{"formula": "ScAlN2", "sg": "P3m1", "xc": "DFT (PBEsol)", "calculated band gap [eV]": 3.22}
{"formula": "Al1 Ga1 Ti2", "sg": "P4/mmm", "case": "uniaxially strained by +4.5% along [110], zero transverse strain", "xc": "DFT (PBE)", "density of states within about 0.2 eV of the Fermi level [states/eV per atom]": 0.864, "mean Fermi velocity [10⁵ m/s]": 3.385, "energy relative to the unstrained cell [meV/atom]": 16.73, "uniaxial stress, positive in tension [GPa]": 7.282}
{"formula": "thortveitite (Sc₂Si₂O₇)", "case": "-3% (001) biaxial strain, out-of-plane dimension fixed", "xc": "DFT (PBEsol)", "mean distance to the nearest neighbour [Å]": 1.692, "shortest distance from Sc to its first shell of neighbours [Å]": 2.023, "longest distance from Sc to its first shell of neighbours [Å]": 2.119}
{"formula": "YB6", "sg": "Pm-3m", "case": "on the lattice of LaB6", "xc": "DFT (r2SCAN)", "lowest optical phonon at the zone centre (negative if imaginary) [cm⁻¹]": 88.11}
{"formula": "Al7 In2 Ni6", "sg": "R3", "case": "-1.2% [11̄00] uniaxial strain", "xc": "DFT (PBE)", "lattice constant a [Å]": 7.056, "lattice constant c [Å]": 15.25, "density [g/cm³]": 5.791, "mean distance to the nearest neighbour [Å]": 2.458, "shortest distance from Ni to its first shell of neighbours [Å]": 2.431, "longest distance from Ni to its first shell of neighbours [Å]": 2.849}
{"formula": "Ge1 Si1 Sn1", "sg": "Imm2", "xc": "DFT (r2SCAN)", "remark": "doubtful", "density of states within about 0.2 eV of the Fermi level [states/eV per atom]": 0.031}
{"formula": "Cu2 In1 O4 Sc1", "sg": "P3̄m1", "xc": "PBE+U", "volume [Å³/atom]": 13.6}
{"formula": "Rb2CdF2Cl2", "sg": "P4/mmm", "xc": "r2SCAN+D3(BJ)", "calculated smallest direct gap [eV]": 4.655}
{"formula": "Ge1 N2 Zn1", "sg": "P3m1", "xc": "DFT (LDA)", "remark": "doubtful: it includes the strain energy of another functional's geometry", "energy of formation [eV/atom]": -0.26}
{"formula": "Al4 N3 P1", "sg": "P4̄3m", "xc": "PET-MAD-S 1.6 (machine-learned potential)", "remark": "without LO-TO splitting", "top optical phonon [cm-1]": 607}
{"formula": "gamma-TiCu", "sg": "P4/nmm", "xc": "EAM (force field)", "remark": "without LO-TO splitting", "top optical phonon [cm-1]": 267}
{"formula": "Ge2Sn9C", "sg": "P3m1", "xc": "DFT (PBEsol)", "volume [Å³/atom]": 29.7}